Simulation summary

At the transition-state theory on optB88-vdW//r²SCAN+rVV10 level, the reaction [C5H14NSi]* + HfCp2Me2 → Me* + [C5H14NSi]Hf(C5H5)2Me* (HfCp2Me2 = bis(cyclopentadienyl)dimethylhafnium) at a full inhibitor layer of (dimethylamino)trimethylsilane (bound by SiMe3(NMe2) → SiC5H14N* + ½ H2; 2.0 per nm²) on W(110) (clean surface) (1.48 nm² supercell, gas pressure 10 Pa) (remark: not checked against measurements; from a constrained structure, not a true saddle; with estimated vibrations) shows an Arrhenius parameter E$_a$ for the rate constant from the adsorbed state at 250 °C of 1.89 eV, a log k (base 10, k in s⁻¹) for the surface reaction from the adsorbed state at 250 °C of -8.2 and a log10 of the forward rate per site in s⁻¹ at 250 °C, ignoring the reverse reaction of -15.1.